Calculated properties

## Ca2YAg3 (space group #65)
r2SCAN results
absorption of a small sphere in water (400 to 700 nm): 44 μm²/μm³
absorption of a small sphere in water (700 to 1350 nm): 7.0 μm²/μm³